DFT results

P4mm-phase PbTiO3 in bulk form, at -2% biaxial strain in its (001) plane
functional: r²SCAN+rVV10
remark: not checked against measurements
edge a of its 5-atom cell: 3.801 Å
edge b of its 5-atom cell: 3.801 Å
edge c of its 5-atom cell: 4.436 Å